First-principles data

crystal; space group; case; method; remark; result; observed
aluminum oxide bromide; Pca21; -; HSE06+D3; -; "theoretical least direct gap 4.46 eV; theoretical band gap with spin-orbit coupling 4.37 eV; density 3.47 g/cm³; energy above competing phases 56 meV/atom"; -
D022 tantalum trialuminide(101) slab; -; -; r2SCAN; -; work function 4.39 eV; TaAl3 (phase not stated): work function 3 eV (1500 K, approximate)
GaNaS2; C2/c; -; r²SCAN+rVV10; -; "density 3.05 g/cm³; cohesive energy 3.71 eV/atom"; -
GeSi9; I-4; -; the study of doping limits (r²SCAN, against HSE06's band edges); -; "p-type doping limit above the valence-band top -1.42 eV; n-type doping limit below the conduction-band bottom -1.24 eV"; -
V2AlFeO8; C2/m; -; r²SCAN+U; -; "density 3.82 g/cm³; energy above competing phases 12 meV/atom"; -
Mg2Sr2ON2; R-3m; -; DD-r²SCANH with spin-orbit coupling; -; excess of the least direct gap over the band gap by DD-r2SCANH 0.20 eV; -
Hf5Ru6Ga2; I4/mmm; -; r2SCAN; -; bulk modulus 206 GPa; -
HgAgF3; R3c; -; r2SCAN; -; "density 8.34 g/cm³; energy above competing phases 36 meV/atom; cohesive energy 2.59 eV/atom"; -
Pd8Rh4Li4Ge3Si3; C2/m; -; r²SCAN+rVV10; -; "density 8.93 g/cm³; energy above competing phases 39 meV/atom; cohesive energy 4.83 eV/atom; states at Fermi level 0.30 per eV per atom"; -
GaZn2Li4SbSe2S6(111) slab; C2; -; G₀W₀@r²SCAN, with the vacuum from r²SCAN; "from the mean of two faces 0.8 eV apart; about 0.8 eV more on a face of like energy"; "ionisation energy by G0W0 6.90 eV; electron affinity by G0W0 4.11 eV"; -
CuAlTe2; I-42d; (110) surface; the study of adsorption in HSE06+D4 (starting from r²SCAN's structures); -; "adsorption energy of H by HSE06+D4 0.60 eV; adsorption energy of CO by HSE06+D4 -0.65 eV; adsorption energy of H less that of CO by HSE06+D4 1.25 eV"; -
Al7GaAg4Na4O16; P1; -; HSE06; -; volume 12.7 Å³ per atom; -
Al2Fe4WTi(102) slab; I41/amd; treated as non-magnetic; r2SCAN; -; surface energy 3.23 J/m²; -
ZrGe7O16(101) slab; P2; -; r2SCAN; -; surface energy 1.31 J/m²; -
Rh2Rb3I9(01-12) slab; R-3c; -; band alignment (HSE06, as a correction to r²SCAN+rVV10); about 0.7 eV less on a face of like energy; "limiting barrier from rutile TiO2 by HSE06 -2.06 eV; barrier for holes from rutile TiO2 by HSE06 -2.06 eV"; -
PrRh4Hg2B2; P6/mmm; -; r²SCAN, with faces that a learned potential relaxed and DFT didn't; -; formation energy of a 5 nm particle, from slabs that a learned potential relaxed and DFT didn't -0.352 eV per atom; -
AgYSe2; P-421m; -; r2SCAN; -; "density 5.98 g/cm³; energy above competing phases -11 meV/atom; cohesive energy 4.45 eV/atom"; AgYSe2 (orthorhombic, AgErSe2 type, P212121): density 5.79 g/cm³ (X-ray density)
Sr2CO4; Pnma; -; r²SCAN+rVV10; -; "density 5.02 g/cm³; energy above competing phases 38 meV/atom; cohesive energy 5.89 eV/atom"; -
Ti2Zr2ScN4; C2/m; -; r2SCAN; -; "shear modulus 150 GPa; Young's modulus 365 GPa"; -
chalcopyrite BeGeN2; -; Ga substituting for Ge; the study of a defect (r²SCAN, against HSE06's band edges, with one trapped carrier's self-interaction removed); -; defect's formation energy in mid-gap, under the growth that favours it 0.62 eV; -
La7SnTa7MoO32; P1; (001) surface; r2SCAN; may be polar; surface energy 0.98 J/m²; -
Nb4Ti4Sc2NaN11; P-3m1; -; r2SCAN; -; formation energy -1.65 eV per atom; -
Zr8Ga3Si5Te8; P-4m2; -; r2SCAN; -; "density 5.40 g/cm³; energy above competing phases 171 meV/atom; cohesive energy 4.70 eV/atom; states at Fermi level 0.42 per eV per atom"; -
ZnMg2N2; I4/mmm; -; r2SCAN; -; "density 2.97 g/cm³; cohesive energy 3.57 eV/atom"; -